{"formula": "bare Al(111) surface", "case": "ordered monolayer of the phosphonic acid C4H11O3P (R-PO(OH)2 → RPO3* + H2, R = butyl)", "xc": "BEEF-vdW on rev-vdW-DF2 geometries", "remark": "not checked against measurements; a thicker slab binds a little more weakly; a small difference, which magnifies errors", "ΔE_rxn per additional molecule for a coverage change from 3.63 to 4.15 nm⁻² (exothermic if negative) [eV]": -2.8}